DFT results

We ran r2SCAN on MnFe4Si3 [Amm2] and found that its density ρ is 6.49 g/cm^3, its formation energy with respect to competing phases is 15 meV/atom, its atomization energy per atom is 4.76 eV atom⁻¹ and its density of states at the Fermi level is 0.60 per eV per atom.
We ran r2SCAN on the (010) ordered Ba1.5Sr0.5Ge surface [Pmc21] (remark: on (010), N next to Ba, H to Ba and Ge) and found that its activation barrier Ea for NH3(ads) dissociation calculated with the r2SCAN functional is 0.50 eV and its r2SCAN TS energy for NH3 dissociation relative to the gas-phase molecule and clean surface is -0.09 eV.